Simulation summary

- a-HfO2/a-SiO2 stack, O atom (bonded to 3 Hf at 2.00 to 2.29 Å; 2.4 Å from the defect's centre; 1.7 Å into the amorphous HfO2 from the interface) at interstitial H (charge -1; 0.4 Å into the amorphous SiO2 from the interface) in a stack: HSE06 (remark: one small model of the interface; includes a wider rearrangement of the stack) ground-state IAO charge of O -0.77 e